Calculated properties

InSbSTe2, 2D sheet by PBE (remark: doubtful) → ionization energy 6.20 eV
In4NAs3 (space group R3m, no. 160), +1.2% biaxial strain in the (10-10) plane by PET-OMAD-S (machine-learned potential) → total energy per atom referenced to zero strain 2.196 meV atom⁻¹, mean biaxial stress (tension positive) 1.205 GPa
MgSn5O6 (space group Cm) by PBE+D3(BJ) → directionally averaged hole effective mass (harmonic mean) 0.876 m_e
Sr3ZnFe2O6 (space group P4/mmm) by PBE → magnetic moment per atom 0.54 Bohr magnetons per atom